KZn2Ge2 [I4/mmm] / DFT-r2SCAN / plasma frequency 4.61 eV / rms Fermi velocity 8.38 ×10⁵ m/s / resistivity times mean free path 19.9 ×10⁻¹⁶ Ω m² / lowest plasma frequency 4.06 eV / highest plasma frequency 4.86 eV / resistivity times mean free path along best axis 17.9 ×10⁻¹⁶ Ω m²
BaPdAuIn [R3m] / DFT-r2SCAN / permittivity at 633 nm (ε1) -6.4 / permittivity at 633 nm (ε2) 7.1
Nb2OTe4Cl10 [P-1] / r2SCAN+rVV10 / electron density of states mass 1.6 m_e / effective density of conduction states at 300 K 5.2e+19 per cm³ / distance to the next conduction band 0.61 eV / hole mass 2.8 m_e / hole density of states mass 4.3 m_e / effective density of valence states at 300 K 2.2e+20 per cm³
NbNiIrAl [I-4m2] / DFT-r2SCAN / nearest neighbours (Nb–Ir) 2.67 Å / nearest neighbours (Nb–Ni) 2.67 Å / nearest neighbours (Ni–Al) 2.67 Å
Mn2RuTe6 [P-31m] / r2SCAN+rVV10 / field gradient Vzz (Mn) 0.05 ×10²¹ V/m² / field gradient's asymmetry (Mn) 0.00 / quadrupole coupling size (Mn) 0.410 MHz / highest NQR line (Mn) 0.123 MHz / field gradient Vzz (Ru) 0.68 ×10²¹ V/m² / field gradient's asymmetry (Ru) 0.00
K2NaUBr8 [P2/m] / r2SCAN+U / magnetisation 0.025 T
Tl2PuTa3O12 [R-3m] / r2SCAN+U / electrons per atom (filled shells, Pu 5f) 4.7 / band centre from the valence band top (filled shells, Pu 5f) -2.24 eV / electrons per atom (filled shells, Ta 5d) 2.3 / band centre from the valence band top (filled shells, Ta 5d) -3.60 eV / electrons per atom (filled shells, O 2p) 4.7 / band centre from the valence band top (filled shells, O 2p) -2.27 eV
CuHg2NiF8 [P-1] / r2SCAN+U / formation energy -1.80 eV per atom